With DD-r2SCAN, we obtain for a substitutional phosphorus impurity at the aluminum site in alpha-alumina (spin-polarized, total moment 1 μB at charge state -3 and 0 μB at charge state -4) (remark: one charge is never the lowest (negative U); an unsure charge correction) a charge-state transition level (3-/4-) referenced to the VBM of 8.21 eV and a charge-state transition level (3-/4-) under the CBM of 1.94 eV.
Calculations on the gas-phase dissociative electron attachment e⁻ + Ga(tBu) → Ga + tBu⁻ with CCSD(T)//ωB97X-D3(BJ) (remark: not checked against measurements) yield a thermochemical threshold Eth(0 K) of 2.24 eV.
With HSE06 at r2SCAN's lattice, we obtain for Mg on Zn's site next to interstitial O in InGaZnO4 (P2/m) (Ga and Zn ordered in rows, charge +2, C1 symmetry, local vibrational mode: the only one) (remark: its lab check passed, but had no case like this) a harmonic frequency ω of 979 cm-1.
Calculations on tetragonal (P4mm) BaTiO₃(001) sandwiched between RuO₂-terminated SrRuO₃(001) electrodes under short-circuit conditions (17 cation planes thick, ending in BaO, cubic perovskite SrRuO3 strained to fit the film, abrupt single-domain model, with Pb in place of all the outermost cations at its top interface, polarized away from the top interface, planes counted from the interface that the polarization points away from) with r2SCAN+rVV10 (remark: not checked against measurements) yield a cation–anion polar displacement along the film normal in cation plane 1 of 0.11 Å, a cation–anion polar displacement along the film normal in cation plane 2 of 0.07 Å, a cation–anion polar displacement along the film normal in cation plane 3 of 0.10 Å, a cation–anion polar displacement along the film normal in cation plane 4 of 0.10 Å, a cation–anion polar displacement along the film normal in cation plane 5 of 0.08 Å and a cation–anion polar displacement along the film normal in cation plane 6 of 0.10 Å.
With ωB97M-V/C-PCM//B3LYP-D4, we obtain for the reaction of the HF₂⁻ anion with In(OH)F(H₂O)–OIn(OH)₂(H₂O) (model compound for In₂O₃) that cleaves the In–O linkage in water (plus 3 explicit H2O, etchant conc. 1 M, route beginning with attachment of the incoming group to the metal) (remark: this method missed its lab check; includes the metal's uptake of water; the metal may hold too few waters; forms with a further bridge, which can be much lower, were left out) a ΔG(separated reactants → reactant complex) at 25 °C of -105.0 kJ mol⁻¹, a relative Gibbs free energy of TS1 (In-F bond making, In-O bond breaking, 25 °C, separated reactants = 0) of -70.6 kJ mol⁻¹, a Gibbs free energy of the intermediate (bond intact, new non-water ligand on the metal) relative to the separated reactants at 25 °C of -122.9 kJ mol⁻¹ and a Gibbs free energy of the product complex relative to the separated reactants at 25 °C of -61.3 kJ mol⁻¹.
With HSE06, we obtain for vacancy–substitutional complex V_Te–Ti_Mo in a freestanding 2H-MoTe₂ sheet (remark: not checked against measurements) a pair binding energy (positive if bound) for neutral pair from neutral constituents of 0.38 eV.
With harmonic transition-state theory on RPBE//rev-vdW-DF2, we obtain for the surface reaction MoOCl₄* + Si* ⟶ MoOCl₃* + SiCl* on the Mo(321) slab (remark: close to its periodic image, so may depend on the cell's size; only an estimate, as no saddle converged; further bonds break past the saddle) a common logarithm of the rate constant of the forward reaction in s⁻¹ per site, at 200 °C and unit coverages of 8.2, a common logarithm of the rate constant of the forward reaction in s⁻¹ per site, at 300 °C and unit coverages of 8.9, a common logarithm of the rate constant of the forward reaction in s⁻¹ per site, at 400 °C and unit coverages of 9.5 and a 300 °C reverse rate constant per site at unit coverages, log10(k/s⁻¹) of 3.9.
Calculations on MoF₃/Mo₃Si(110) (Si-terminated) with detailed balance with unit sticking on r2SCAN+rVV10//rev-vdW-DF2 (remark: the same calculation in rev-vdW-DF2 missed its lab check on binding energies) yield a log10 of the rate constant for desorption in s⁻¹ at 200 °C of -19.9, a log10 of the rate constant for desorption in s⁻¹ at 300 °C of -13.3 and a log10 of the rate constant for desorption in s⁻¹ at 400 °C of -8.7.
With r2SCAN + T-matrix and Boltzmann transport, we obtain for nickel in an interstitial position in 3C-silicon carbide (charge state 0, 1×10²⁰ defects per cm³) (remark: this method missed its lab check; may not be converged in the phonon mesh) a phonon thermal conductivity at 200 K of 330 W/(m K), a phonon thermal conductivity at 400 K of 188 W/(m K) and a phonon thermal conductivity at 600 K of 133 W/(m K).
Calculations on a Ga atom (bonded to 4 O at 1.83 to 1.85 Å) in amorphous Ga2O3 (defect-free, quenched sample 4) with r2SCAN (remark: such values missed their lab check; a learned potential made the glass) yield a NQCC C_Q for Ga-71 of 8.7 MHz and a ηQ of 0.89.
With r2SCAN+rVV10, we obtain for the reaction Sn(acac)2* + 2 F* → Sn vacancy + SnF2(acac)2(g) at a top Sn atom (originally bonded to 5 O and 1 F) on fluorinated rutile SnO2(110), with 9.3 F per nm² (1.29 nm² cell) (remark: not checked against measurements; a state may be metastable; sensitive to the slab's thickness) a desorption energy of the etching product of 3.89 eV.
With r2SCAN+rVV10, we obtain for monoclinic (P21/c) Hf0.5Zr0.5O2 with Lu on 6.25% of the cation sites and compensating vacancies on 1.56% of the O sites (stress-free, one quasi-random Hf15Zr15Lu2O63 cell) an O effective coordination number of 3.4 and an average bond length of O of 2.136 Å.
Calculations on an unsupported w-GaN(10-10) film (P6_3mc, 6 cation layers) ((2×1) surface cell of 33 Å², 1 NH₃ adsorbed per side) with r2SCAN+rVV10 (remark: not checked against measurements) yield a mean cation–N bond length for 3-coordinate N at the surface of 1.87 Å, an average Bader charge on surface N atoms bonded to 3 cations of -1.56 e, a mean cation–N bond length for 4-coordinate N at the surface of 1.95 Å, an average Bader charge on surface N atoms bonded to 4 cations of -1.60 e, a mean d(M–NH) for surface NH bonded to 3 cations of 1.94 Å and a Bader group charge averaged over surface NH species with 3-fold cation coordination of -1.07 e.
With transition-state theory on HSE06-D3(BJ)//r2SCAN+rVV10, we obtain for bis(dimethylamino)dimethylsilane adsorbed on Cu₂O(100) with 5.6×10¹⁴ cm⁻² bridging OH (copper native oxide model) (1.43 nm² supercell) (remark: not checked against measurements) an Arrhenius activation energy of molecular desorption at 250 °C of 0.99 eV, a base-10 logarithm of the rate constant for desorption of the intact molecule in s⁻¹ at 150 °C of 7.4, a base-10 logarithm of the rate constant for desorption of the intact molecule in s⁻¹ at 250 °C of 9.7, a base-10 logarithm of the rate constant for desorption of the intact molecule in s⁻¹ at 350 °C of 11.2 and a base-10 logarithm of the rate constant for desorption of the intact molecule in s⁻¹ at 450 °C of 12.3.
Calculations on the silylation channel of the gas-phase ZnCl₂ + SiH₂Cl₂ reaction leading to Zn(SiHCl₂)Cl + HCl with ωB97X-D3(BJ) yield a length of the reacting Zn–Cl bond in the first reactant of 2.08 Å, a MBO(Zn–Cl) for the reacting bond in the first reactant of 1.10, a q_Hirshfeld(Zn) in the first reactant of 0.56 e, a reacting H-Si bond distance in reactant 2 of 1.47 Å and a Mayer bond order in reactant 2 of the H–Si bond involved in the reaction of 0.94.
With LAK on r2SCAN geometries, we obtain for an In atom (neighbours O at 2.11, 2.12, 2.13, 2.25 and 2.25 Å; nearest metal Ga at 3.25 Å; 4.98 Å from the defect) at an O vacancy (charge +1; the missing O was bonded to 4 Zn; nearest metals Zn at 1.9 Å, Zn at 1.9 Å, Zn at 2.7 Å, Zn at 2.7 Å and Zn at 3.4 Å) in amorphous In-Ga-Zn-O (In:Ga:Zn = 1:1:4) (remark: a learned potential made the glass; it may ionize in a larger cell; this form is never the stable one in HSE06) a Ns↑ − Ns↓ in the atom's PAW sphere of 0.003 electrons, a p component of the local spin magnetization in the PAW sphere of 0.001 electrons and a l = 2 spin population in the atom's PAW augmentation sphere of 0.000 electrons.
Calculations on gaseous HfCl3(OH) (name: trichloro(hydroxo)hafnium) with B2GP-PLYP-D3(BJ)//ωB97X-D3(BJ) (remark: not checked against measurements) yield a vertical ionization energy of 11.50 eV, an adiabatic ionisation potential (AIP) of 11.06 eV, an adiabatic electron affinity (AEA) of 0.59 eV and a vertical detachment energy (VDE) of the anion of 2.08 eV.
With rev-vdW-DF2, we obtain for the surface reaction Rh(CH₂CHCH₂)(CO)₂* + O* ⟶ Rh(CO)₂* + CH₂CHCH₂O* on the Rh(111) slab (remark: the saddle is only one stage's, and another may be higher; DFT didn't follow the whole path) a length of the breaking Rh-C bond in the transition state of 2.67 Å, a C-O bond length in the transition state (forming bond) of 1.43 Å, a ν_imag of the transition state (magnitude, slab frozen) of 126 cm-1, a net Bader charge of the adsorbate at the transition state of -0.65 e and a ZPE difference between transition state and initial state of -0.05 eV.
With r2SCAN+rVV10, we obtain for tricarbonyl(trimethylenemethane)ruthenium adsorbed on a full inhibitor layer of aniline (bound by aniline → C6H6N* + ½ H2; 5.4 per nm²), less one molecule per cell, on clean Cu(111) (1.48 nm² supercell) a nearest-neighbor distance from the molecule's C to inhibitor H of 2.69 Å, a h(Ru) of the precursor above the uppermost heavy atom of the unperturbed layer of 3.5 Å and an adsorbate net charge from Bader analysis of -0.02 e.
Calculations on CH₃CHOH* → CH₂CHOH* + H* on Ru(0001) with harmonic transition-state theory on optB88-vdW//rev-vdW-DF2 (remark: the same calculation in rev-vdW-DF2 missed its lab check on barriers) yield a log₁₀ of the forward rate constant kf (s⁻¹) at 200 °C of 8.5, a log₁₀ of the forward rate constant kf (s⁻¹) at 300 °C of 9.3, a log₁₀ of the forward rate constant kf (s⁻¹) at 400 °C of 9.9 and a 300 °C reverse rate constant per site at unit coverages, log10(k/s⁻¹) of 5.9.
With rev-vdW-DF2, we obtain for solid Ir(C16H27)(C2H4)2 (C16H27 has SMILES Cc1c(C(C)C)c(C(C)C)[c-](C)c1C(C)C) (molecular solid, P21/c, 4 f.u. per primitive cell, assumed isostructural with the rhodium analogue) a d_avg(Ir–C) of 2.196 Å, a min. intermol. H-H dist. of 2.19 Å, an intermolecular d_min(C···H) of 2.90 Å and a min. intermol. C-C dist. of 3.66 Å.
Calculations on the reaction H2 → H* + H* on pristine TiC(100) (1.21 nm² supercell, gas pressure 10 Pa) with transition-state theory on r2SCAN+rVV10 (remark: this method missed its lab check on barriers; the product can fall back, so it assumes a further step that takes 1 s) yield a log₁₀ of the net reaction rate per surface site (s⁻¹) at 150 °C, side reactions ignored of -4.6, a log₁₀ of the net reaction rate per surface site (s⁻¹) at 250 °C, side reactions ignored of -3.2, a log₁₀ of the net reaction rate per surface site (s⁻¹) at 350 °C, side reactions ignored of -2.4 and a log₁₀ of the net reaction rate per surface site (s⁻¹) at 450 °C, side reactions ignored of -2.5.
With rev-vdW-DF2//r2SCAN+rVV10, we obtain for the reaction PH3(g) → PH2* + H* (dissociative adsorption) at the two atoms of one dimer (bare Ge and bare Ge) on clean 2-layer Ge/Si(001)-2×1 (2.36 nm² surface cell) (remark: not checked against measurements) an adsorption energy prior to reaction, negative for binding of -0.85 eV and a ΔE_rxn from the separated reactants to the product of -1.19 eV.
With TASK on r2SCAN geometries, we obtain for P63mc 4H-SiC with 2.78% As occupancy of the C sublattice (1.3×10²¹ cm⁻³) (periodic neutral impurity centers of 3m symmetry, hexagonal site with a first shell of 4 Si, pristine r2SCAN lattice vectors, non-SOC calculation) (remark: the same calculation in HSE06 missed its lab check; another form is close in energy, and other methods may prefer it) a rigid-band optical mass m*_opt along c of the undoped crystal at matched electron density of 0.631 m₀ and an optical effective mass for E ⊥ c (pure host, rigid bands, equal electron count) of 0.369 m₀.